Simulation summary

Compound; Space group; Case; Functional; Inertial (conductivity) effective mass at 10²¹ electrons/cm³ and 600 K [m_0]; n-type Fermi surface complexity factor Nv*K* (10²¹ cm⁻³, 600 K); Peak thermoelectric power factor (PF) for electrons along the most favorable axis at 600 K with a constant relaxation time of 10 fs [μW/(cm K²)]; Hole transport effective mass at 600 K and a carrier density of 10²¹ cm⁻³ [m_0]; Fermi surface complexity factor at a hole concentration of 10²¹ cm⁻³ and 600 K; Peak thermoelectric power factor (PF) for holes along the most favourable axis at 600 K with a constant relaxation time of 10 fs [μW/(cm K²)]
trigonal CaZn₂P₂; P-3m1; temperature: 600, doping: 21; DFT-r2SCAN; 0.41; 6.6; 71.3; 0.53; 2.8; 25.6